We ran HSE06 hybrid DFT on Cu_Co in L21 Co2FeAl (substituted fraction x = 1/16) and found that its density of states within about 0.4 eV of the Fermi energy is 0.224 states/eV per atom, its spin polarization ratio near the Fermi energy is 22.06 %, its total magnetic moment per cell is 42.01 Bohr magnetons and its maximum site-projected spin moment is 3.217 Bohr magnetons.
We ran r2SCAN meta-GGA on a (001) slab of UPO4Cl (Cmcm) (7.0 Å thick film) and found that its γ_surf is 0.45 J/m2.
We ran DFT-LDA on a (010) slab of MgCoAs (Pnma) (5.9 Å thick film) (remark: doubtful: it includes the strain energy of another functional's geometry) and found that its γ_surf is 1.38 J/m2.
When a (10-10) slab of Ti3Co2Cu3 (P-62m) (11.2 Å thick film) is calculated with r2SCAN meta-GGA, the density of states within about 0.2 eV of the Fermi energy is 0.829 states/eV per atom.
We ran HSE03 on Va_Cu[0] (site 4 of 5) in NiCu7 (P2/m) (calculated in a cell of 32 atoms) and found that its density of states within about 0.4 eV of the Fermi energy is 0.303 states/eV per atom.
We ran r2SCAN meta-GGA on Pb_Ga in TaV2Ga (P4/mmm) (substituted fraction x = 1/8) and found that its density of states within about 0.4 eV of the Fermi energy is 0.812 states/eV per atom.
We ran HSE06 hybrid DFT on Ta2PtGe2 (C2/m) and found that its formation energy is -0.40 eV/atom.
When W_Ti in ZrTiPd2Cu2Al2 (P-4m2) (substituted fraction x = 1/4) is calculated with r2SCAN meta-GGA, the a-axis length is 4.378 Å, the unit-cell edge length c is 6.269 Å, the ⟨d⟩ from the doped site to its 8 NNs is 2.643 Å and the relative change in mean atomic volume is -0.058 %.
We ran r2SCAN meta-GGA on Ba6Mg5Ag (Cmmm) and found that its calculated bandgap energy is 0.00 eV.
We ran HSE06+D3(BJ) on Pt2Se3S (P-3m1) (remark: doubtful) and found that its calculated bandgap energy is 0.34 eV.
When La2Ir5B4 (Fmmm) is calculated with DFT (PBEsol), the density of states within about 0.4 eV of the Fermi energy is 0.274 states/eV per atom.
When a (10-10) slab of Rb2LiCrI6 (P-3m1) (13.6 Å thick film) is calculated with HISS, the maximum site-projected spin moment is 3.336 Bohr magnetons.
We ran BEEF-vdW on the (10-11) surface of Y4Rh2Au (R-3m) (12.4 Å film) and found that its workfunction is 3.16 eV.
When Si_Ga in Nb2GaC MAX phase (P63/mmc) (substituted fraction x = 1/8) is calculated with r2SCAN meta-GGA, the substitution energy is 0.12 eV.
When Gd_La in rhombohedral perovskite LaGaO3 (substituted fraction x = 1/8) is calculated with DFT (PBEsol), the total magnetic moment per cell is 7 Bohr magnetons and the maximum site-projected spin moment is 6.876 Bohr magnetons.
When a (10-10) film of Y4PdZn2Al (about 7 Å thick ({211} on the underlying cubic axes), with Ga for the outermost Al) is calculated with DFT (PBEsol), the density of states within about 0.2 eV of the Fermi energy is 0.890 states/eV per atom.
When NbWSnS6 (Cm) is calculated with optB86b-vdW, the density of states within about 0.2 eV of the Fermi energy is 0.383 states/eV per atom.
When Va_Fe[0] in quadruple perovskite LaFe4Cu3O12 (40-atom supercell, referenced to the pure elements) is calculated with DFT (PBEsol), the defect formation energy is 3.43 eV.
When Al_As[0] (next to 4 Al) in InAl4P2As3 (I-4m2) (calculated in a cell of 30 atoms) is calculated with DD-r2SCANH, the calculated HOMO-LUMO gap is 0.601 eV, the total magnetic moment per cell is 2 Bohr magnetons and the maximum site-projected spin moment is 0.378 Bohr magnetons.
When a (100) slab of VO (P4/nmm) (7.0 Å thick film) is calculated with r2SCAN meta-GGA, the mean nearest-neighbor separation is 1.954 Å, the film thickness measured between the outermost atomic centers is 5.767 Å and the min. internuclear distance is 1.850 Å.
We ran HSE06 hybrid DFT on Fe_Al in sodalite-type Ca4Al6O13 (substituted fraction x = 1/12) and found that its calculated largest energy gap near the Fermi level is 5.098 eV, its calculated HOMO-LUMO gap is 5.098 eV, its total magnetic moment per cell is 5 Bohr magnetons and its maximum site-projected spin moment is 3.978 Bohr magnetons.
We ran r2SCAN meta-GGA on RbKAgP (Amm2) and found that its a-axis length is 6.023 Å, its lattice constant b is 10.10 Å and its unit-cell edge length c is 7.836 Å.
When Mg_Ge (4-fold site) in monoclinic CaGe2O5 (25% Mg substitution) is calculated with HSEsol, the calculated largest energy gap near the Fermi level is 2.236 eV, the calculated HOMO-LUMO gap is 1.008 eV, the total magnetic moment per cell is 2 Bohr magnetons and the maximum site-projected spin moment is 0.638 Bohr magnetons.
When a (10-10) slab of CoNiW2P4 (P-3m1) (8.6 Å thick film) is calculated with HISS, the calculated bandgap energy is 0.00 eV.
We ran vdW-DF3-opt1 on Sb_Ta in TaWS3Se (Cm) (25% Sb substitution) and found that its density of states within about 0.4 eV of the Fermi energy is 0.305 states/eV per atom.
We ran r2SCAN meta-GGA on a (11-20) slab of W4Mo3 (R3m) (8.9 Å thick film) and found that its γ_surf is 3.33 J/m2.
When Sc4RhPd2Au (R-3m) is calculated with DFT (PBEsol), the formation energy is -0.89 eV/atom.
We ran r2SCAN meta-GGA on Va_Fe[0] in cubic FeZrF6 (32-atom supercell, referenced to the pure elements) (remark: doubtful: the run may have ended in a false, metastable or unconverged electronic or spin state) and found that its defect formation energy is 1.90 eV.
We ran r2SCAN+rVV10 on Pd substituting for Co in ZrCoNiSn (F-43m) (1 in 8) (remark: doubtful: the cells may be in different spin or electronic states, so their differences needn't come from the stated change) and found that its substitution energy is -2.98 eV.
We ran PET-OMAD-S (machine-learned potential) on CsPbI2Br (Cmc21) and found that its Debye characteristic temperature from elastic data is 105.0 K.
We ran DFT (PBEsol) on a (11-20) slab of AuSn2Bi (R3m) (6.4 Å thick film) and found that its workfunction is 4.05 eV.
We ran HSE06 hybrid DFT on Ge_Al in LiAlSi2O6 (C222) (substituted fraction x = 1/4) and found that its substitution energy is 6.50 eV.